We ran rev-vdW-DF2 on Ru(EtCp) adsorbed on Ru(0001) and found that its shortest bond from adsorbate Ru to surface Ru is 2.43 Å, its longest C-C bond length within the adsorbate is 1.52 Å and its longest Ru-C bond length within the adsorbate is 2.30 Å.